Calculated properties

HISS predicts that OPYZn in #166 (sheared by +6.75% between the [11̄00] and [112̄0] axes) (remark: without LO-TO splitting) has a highest zone-center phonon of 490 cm⁻¹. MACE-MPA-0 (machine-learned potential) gives Al₄AsP₃ in #115 a formation energy of -0.60 eV per atom. N12 predicts that Mo3Sn in P4/mmm (remark: without LO-TO splitting) has a highest zone-center phonon of 247 cm⁻¹. PET-OMAD-S (machine-learned potential) predicts that AlSi5Mo2Ru4 in I4/mmm has a shear modulus (Hill average) of 90.41 GPa, a Young's modulus (Hill average) of 239.9 GPa, an elastic constant C11 of 346.3 GPa, an elastic constant C12 of 189.7 GPa, an elastic constant C13 of 160.4 GPa and an elastic constant C33 of 365.4 GPa. PBEsol gives La2NiZnC in P4/mmm an elastic constant C33 of 234.4 GPa, an elastic constant C44 of 33.03 GPa, a Drude plasma energy (mean over directions) of 4.235 eV, a Drude plasma energy (in the basal plane) of 3.654 eV, a Drude plasma energy (along c) of 5.205 eV and a resistivity times mean free path, ρλ (mean over directions) of 12.77 10⁻¹⁶ Ω m². TASK gives MgCd3SSe3 in R3m (-1% biaxial strain in the (0001) plane) a computed smallest direct gap of 2.389 eV. BEEF-vdW gives molybdenum diselenide (MoSe₂) in #166 a lowest optical phonon at the zone centre (negative if imaginary) of 148.0 cm⁻¹. PET-OMAD-S (machine-learned potential) gives wurtzite BP in P63mc (+2.25% biaxial strain in the (11-20) plane, other dimensions held) a lowest optical phonon at the zone centre (negative if imaginary) of 196.6 cm⁻¹.